Simulation summary

Calculations on Mg on C's site next to a vacancy of C in C (space group Fd-3m) (net spin 1 μB at charge +1 and 0 μB at charge 0) with HSE06 (remark: the spin is unsure; may be a broken-symmetry spin state; such energies were too low in their lab check) yield a vertical emission energy if radiative (electron capture at charge +1) of 4.80 eV, a vertical photoionization energy (electron release from charge 0) of 5.05 eV, a vertical emission energy if radiative (hole capture at charge 0) of 0.24 eV and a vertical photoionization energy (hole release from charge +1) of 0.50 eV.

With HSE06, we obtain for interstitial H near the interface of amorphous La2O3 on amorphous HfO2 (1.2 Å into the amorphous La2O3 from interface 1, bonded to 1 O at charge +1, bonded to 3 La at charge -1) (remark: one site in one model; the H stays a proton, with its electrons on the stack's own atoms) a net spin moment (charge state 0) of 1 μB, a length of the H atom's shortest bond, to O (charge state 0) of 0.984 Å, an intrinsic atomic orbital (IAO) charge of the H atom (charge state 0) of 0.30 e and a largest Hirshfeld spin of one atom, on La (charge state 0) of 0.19 μB.

Calculations on the F_i–Mg_Si pair in 4H-carborundum (on the hexagonal site of Si, net spin 0 μB at charge -1 and 1 μB at charge -2, in a metastable form at charge -1) with HSE06 (remark: a lower electronic state was found; one charge is never the lowest (negative U); the carrier changes its orbital on the way; one vibration describes it poorly; from an extrapolated curve; such barriers missed their lab check, and real ones can be far lower) yield a classical capture barrier from the configuration-coordinate curves (electron capture at charge -1) of 2.45 eV.

Calculations on the gas-phase ligand exchange Ir(hfac)(CO)2 + Zn(C2H5)2 → Ir(C2H5)(CO)2 + Zn(C2H5)(hfac) (hfac: hexafluoroacetylacetonate) with PW6B95-D3(BJ)//ωB97X-D3(BJ) (remark: not checked against measurements; DFT didn't confirm the whole path; part of the path wasn't followed, so the barrier may be higher) yield a transition-state enthalpy at 298 K (relative to the separated reactants, singlet path) of 23.4 kJ/mol.